First-principles data

tetragonal K3TaO8 in No. 121 by r2SCAN+D3(BJ)-ATM -> mean electron mass 1.50 m_e